Within DFT (r2SCAN), LiZr<sub>2</sub>Sn<sub>3</sub>TaO<sub>13</sub> [P2<sub>1</sub>] is found to have a hole self-trapping energy of 0.79 eV and a depth of the self-trapped hole's level of 1.99 eV.
the Ti<sub>6</sub>Al<sub>2</sub>O (110) surface [Fm-3m] was studied in DFT (r2SCAN), where its surface energy equals 2.29 J/m².
Ca<sub>8</sub>LaPt<sub>6</sub> [R-3] was studied in r2SCAN+rVV10, where its shear modulus equals 26 GPa and its Young's modulus equals 67 GPa.
Within DFT-LDA, ScTe2 [P-3m1] is found to have an energy of formation of -0.92 eV per atom.
Cs2RbLi2Te2 [P4/nmm] was studied in r2SCAN+rVV10, where its density equals 3.59 g/cm³, its energy above competing phases equals 25 meV/atom, its cohesive energy equals 2.58 eV/atom and its states at Fermi level equals 0.16 per eV per atom.
Within hybrid DFT (HSE06), Ga<sub>4</sub>Al<sub>2</sub>O<sub>9</sub> [C2/m] is found to have a calculated band gap of 4.69 eV.
Within DFT (r2SCAN), BaSrScGaSnO3 [P4/nmm] is found to have a density of 5.46 g/cm³, an energy above competing phases of 59 meV/atom, a cohesive energy of 5.23 eV/atom and a states at Fermi level of 0.06 per eV per atom.
NaAlHfO4 [Pnma] was studied in hybrid DFT (HSE06), where its calculated band gap equals 6.07 eV.
Within DFT (r2SCAN), the Ti<sub>3</sub>WC<sub>4</sub> (10-17) surface [R-3m] is found to have a surface energy of 2.60 J/m².
LiCuCdGeS<sub>4</sub> [Pc] was studied in hybrid DFT (HSE06), where its calculated band gap equals 2.34 eV.
Cu<sub>6</sub>MnHfSb<sub>6</sub>F<sub>42</sub> [P-1] was studied in DFT (r2SCAN) (remark: the magnetic order is undecided), where its net moment equals 0.02 μB per atom.
HgSO<sub>3</sub>F<sub>2</sub> [P2<sub>1</sub>/c] was studied in HSE06+D3, where its net moment equals 0.00 μB per atom.
Within DFT (PBEsol), Rh<sub>5</sub>AgSn<sub>2</sub> [I4<sub>1</sub>/amd] is found to have a volume of 15.3 Å³ per atom.
Ti<sub>6</sub>Hg<sub>2</sub>O<sub>3</sub> [P-3m1] was studied in DFT (r2SCAN), where its shear modulus equals 71 GPa and its Young's modulus equals 185 GPa.
Within DFT (r2SCAN), the Co<sub>2</sub>FeN<sub>3</sub> (010) surface [Imm2] is found to have an adsorption energy of whole H2O in r2SCAN of -0.80 eV.
Within r2SCAN+U, BaCu<sub>3</sub>Ni<sub>4</sub>(P<sub>2</sub>O<sub>7</sub>)<sub>4</sub> [P2] is found to have a volume of 11.1 Å³ per atom.
Within r2SCAN+rVV10, Na5WSbSe8 [P-4] is found to have an energy of formation of -0.82 eV per atom.
Within r2SCAN+rVV10, BaLa<sub>5</sub>Te<sub>8</sub> [I-4] is found to have a density of 6.62 g/cm³, an energy above competing phases of 5 meV/atom, a cohesive energy of 5.01 eV/atom and a states at Fermi level of 0.63 per eV per atom.
Within r2SCAN+rVV10, the MoNiBi<sub>4</sub> (101) surface [P2<sub>1</sub>2<sub>1</sub>2] is found to have a work function of 4.13 eV.
TmAgSe<sub>2</sub> [P2<sub>1</sub>2<sub>1</sub>2<sub>1</sub>] was studied in DFT (r2SCAN), where its bulk modulus equals 60 GPa.
the Si<sub>5</sub>O<sub>4</sub>N<sub>4</sub> (010) surface [Pca2<sub>1</sub>] was studied in DFT (r2SCAN), where its surface energy equals 2.68 J/m².
FePtP6 [C2/m] was studied in DFT (r2SCAN), where its energy of formation equals -0.51 eV per atom.
Within DFT (r2SCAN), CoRhAlGe<sub>2</sub> [P3m1] is found to have a shear modulus of 58.9 GPa and a Young's modulus of 157 GPa.
NiCu<sub>2</sub>In<sub>6</sub> [P-3m1] (slab: large) was studied in DFT (r2SCAN) (remark: +0.49 eV on another face), where its adsorption energy of COOH less that of HCOO by r2SCAN equals 0.92 eV.
the NaWO<sub>3</sub> (310) surface [Im-3] was studied in DFT (r2SCAN), where its surface energy equals 1.21 J/m².
Ce<sub>2</sub>ZrN<sub>3</sub> [P-3m1] was studied in DFT (r2SCAN), where its volume equals 14.6 Å³ per atom.
Mg<sub>3</sub>W<sub>4</sub>Se<sub>4</sub>S<sub>4</sub>Cl<sub>6</sub> [P-3] was studied in r2SCAN+rVV10, where its net moment equals 0.00 μB per atom.
Within DFT (r2SCAN), Ag<sub>2</sub>HgGeSe<sub>2</sub>S<sub>2</sub> [C2] is found to have a density of 5.95 g/cm³, an energy above competing phases of 8 meV/atom and a cohesive energy of 2.89 eV/atom.
Within r2SCAN+rVV10, the W<sub>3</sub>TeSe<sub>5</sub> (010) surface [Cm] is found to have a surface energy of 1.50 J/m².
columbite-type NiV<sub>2</sub>O<sub>6</sub> was studied in r2SCAN+U, where its bulk modulus equals 168 GPa.
The (211) surface of La4PdGa12 [Im-3m] was studied in DFT (r2SCAN), where its surface energy equals 0.92 J/m².
Ni9Cu3Ge4P2 [P-62m] was studied in DFT (r2SCAN), where its volume equals 11.6 Å³ per atom.